DFT results

Formula; Space group; Functional; Remark; Formation energy [eV per atom]
WTi2ZrC4; R3m, no. 160; DFT-PBEsol; -; -0.69
Rb3K3Hg3Te2Se; Imm2, no. 44; PBEsol+D3; doubtful: it includes the strain energy of another functional's geometry; -0.72
CaMgLaWO6; Cm, no. 8; r2SCAN+D3(BJ); -; -2.84
Ti2Rh2AsP; P-4m2, no. 115; DFT-r2SCAN; -; -1.06